{"formula": "cristobalite-like GeSe₂", "sg": "I4̄2d", "xc": "r2SCAN+rVV10 shifted to the HSE06 gap", "refractive index at 589 nm (across c)": 2.95, "refractive index at 589 nm (along c)": 2.91, "experimental value": "GeSe2 (phase not stated): refractive index = 2.83 (at 589 nm, middle principal value), refractive index = 3.32 (at 589 nm, greatest principal value)"}
{"formula": "orthorhombic TlEuCl₃", "sg": "Cmcm", "xc": "r2SCAN+rVV10 shifted to the HSE06 gap", "refractive index at 589 nm (along a)": 1.98, "refractive index at 589 nm (along b)": 1.91, "refractive index at 589 nm (along c)": 1.91}